At the transition-state theory on PBE0-D3(BJ) level, the gas-phase reaction TeMe2 + H2O → TeMe(OH) + CH4 (remark: not checked against measurements; the barrier from the reactants' complex may be much higher) shows a log10 of the rate per molecule in s⁻¹ under 100 Pa of the co-reactant (200 °C) of -24.2, a log10 of the rate per molecule in s⁻¹ under 100 Pa of the co-reactant (300 °C) of -19.5 and a log10 of the rate per molecule in s⁻¹ under 100 Pa of the co-reactant (400 °C) of -16.1.
According to transition-state theory on CCSD(T)//PBE0-D3(BJ), the gas-phase reaction Ir(MeCp)(CO)2 + NH3 → Ir(NH2)(CO)2 + MeCpH (remark: not checked against measurements; the saddle lies below the separated products; the barrier from the reactants' complex may be much higher) has a log10 of the rate per molecule in s⁻¹ under 100 Pa of the co-reactant (200 °C) of -11.3, a log10 of the rate per molecule in s⁻¹ under 100 Pa of the co-reactant (300 °C) of -9.0 and a log10 of the rate per molecule in s⁻¹ under 100 Pa of the co-reactant (400 °C) of -7.3.